DFT results

Compound; Symmetry; Functional; Result
tantalum cobalt germanide (Ta4CoGe); P4/mcc; DFT-r2SCAN; "CIE L* 77; CIELAB a* 0.00; CIELAB b* (+ yellow, − blue) 0.00; CIELAB chroma 0.00"
intermetallic MgPt4CuAl2; R-3m; DFT-r2SCAN; "ħω_p (intraband, unscreened) 7.07 eV; minimum principal-axis bare plasma energy ħω_p,min 6.60 eV; ħω of the lowest plasmon 19.53 eV; plasmonic quality factor −ε_1/ε_2 at 633 nm 0.60; total solar absorptance of an opaque surface 32 %; visible transmittance T_vis at a film thickness of 10 nm 38 %"